[HSE06 on r2SCAN geometries] In2O3 (Ia-3) with Tl on 6.25% of the In sites (1.9×10²¹ cm⁻³), periodic array of neutral dopants, site beside 6 O, at the undoped r2SCAN lattice, site symmetry 2, no spin-orbit coupling (remark: this method missed its lab check; another form is close in energy, and other methods may prefer it; other states lie between the host-like edges): calculated change in the band gap on doping (between the host-like band edges) = -0.151 eV
[HSE06 on r2SCAN geometries] heavily fluorine-doped In2O3 (Ia-3) with 4.17% oxygen-site substitution (1.9×10²¹ cm⁻³), periodic array of neutral dopants, at the undoped r2SCAN lattice, no spin-orbit coupling (remark: this method missed its lab check): calculated change in the band gap on doping (between the host-like band edges) = -0.243 eV